DFT results

NbZn2 (Fd-3m)
functional: r2SCAN meta-GGA
C11: 293 GPa
C12: 87.9 GPa
C44: 92.5 GPa

BaCuTaSe4 (P21/m)
functional: HSE06 hybrid DFT
computed minimum direct band gap: 1.89 eV
computed band gap with SOC: 1.71 eV
computed minimum vertical band gap in the presence of SOC: 1.88 eV

C13H13N3O2S (P-1, triclinic)
functional: r2SCAN + spin-orbit coupling
spin splitting ΔEVB: 0.00 meV
coefficient α of the SOC-induced valence-band spin splitting: 0.00 eV Å
SOC-induced conduction-band spin splitting: 0.00 meV
conduction-band spin-splitting coefficient α: 0.00 eV Å

La3MnGa5O14 (P321)
functional: r2SCAN+U
band gap pressure coefficient: 24.7 meV/GPa
computed bandgap volume deformation potential αV: -3.59 eV
computed dE_g^dir/d ln V: -3.57 eV
logarithmic volume derivative of the magnetic moment: 0.39
modulus of hydrostatic compression: 145 GPa

C7H6Cl2N2S (P-1, triclinic)
functional: r2SCAN+rVV10
shear modulus G: 7.2 GPa
elastic modulus: 18.3 GPa
Poisson's ratio ν: 0.28
crystallographic density Dx: 1.71 g/cm^3
modulus of hydrostatic compression: 11.2 GPa
universal anisotropy factor AU: 3.4

Ti8V2Fe (C2/m, monoclinic)
functional: r2SCAN meta-GGA
g(EF): 0.67 per eV per atom

RbVOF3 (Pbam, orthorhombic)
functional: r2SCAN+U
B/G: 1.77
longitudinal sound velocity: 4.23 km/s
shear wave velocity: 2.40 km/s
mean sound speed: 2.67 km/s
Debye temperature TD: 315 K
theoretical minimum κL: 0.79 W/mK

La10Ga5Cl4 (I4/mcm, tetragonal)
functional: r2SCAN+rVV10
formation energy from the elements: -1.3 eV per atom